| Crystal | Symmetry | System | Functional | Remark | Ionisation energy [eV] | experiment |
|---|---|---|---|---|---|---|
| MnInI3 | - | slab model of the (110) surface, approximately 8 Å thick, indexed in the unit cell of the ordered structure | r2SCAN meta-GGA | not the ground state | 5.98 | - |
| monoclinic Ga5NPAs3 | Cm | (010) facet, film thickness 3.8 Å | HSE06 hybrid DFT | - | 5.98 | - |
| orthorhombic AlGa3InP5 | Imm2 | (100) facet, film thickness 5.9 Å | DFT (PBEsol) | - | 5.29 | - |
| orthorhombic PtSrO3 | Cmcm | (110) facet, film thickness 12.2 Å | BEEF-vdW | - | 4.68 | - |
| orthorhombic SnAg2S2Te | Cmc2_1 | (100) facet, film thickness 6.1 Å | DFT (PBEsol) | - | 5.48 | - |
| orthorhombic SrHN | Cmcm | (001) facet, film thickness 13.6 Å | DFT-LDA | - | 2.99 | - |
| trigonal TiHf2SiC4 | P3m1 | (11-20) facet, film thickness 5.1 Å | r2SCAN meta-GGA | - | 3.13 | - |
| ZnHgS2 | - | slab model of the (110) surface, approximately 8 Å thick, indexed in the unit cell of the ordered structure | DFT-LDA | - | 5.91 | - |
| Pb2Sn2SeTe3 | C2/m | (100) surface, 14.5 Å film | r2SCAN meta-GGA | - | 4.99 | - |
| InGaNSb | Pmn21 | (100) surface, 5.7 Å film | HISS | doubtful: this k-mesh is coarse for a metal | 5.58 | - |
| tetragonal KRb4F5 | I4/mmm | (100) facet, film thickness 5.9 Å | r2SCAN meta-GGA | - | 5.55 | - |
| SrYAuSe3 | P21/m | (010) surface, 6.1 Å film | DFT (PBEsol) | - | 4.40 | - |
| orthorhombic GaIn4As2Sb3 | Imm2 | (100) facet, film thickness 6.7 Å | HSE06 hybrid DFT | - | 4.97 | - |
| trigonal ReAcMgO6 | P312 | (11-20) facet, film thickness 5.2 Å | HSEsol | - | 7.21 | - |
| α-PbCl2-type manganese(II) fluoride | - | (001) facet, film thickness 10.3 Å | DFT (PBEsol) | not the ground state; doubtful: the cells may differ in a second way, such as a distortion that only some of them made, so their differences needn't come from the stated change | 5.34 | - |
| B1 silver chloride | - | (001) facet, film thickness 13.6 Å | TPSS | - | 5.37 | AgCl (Fm-3m): ionisation energy 7.55 eV (UPS) |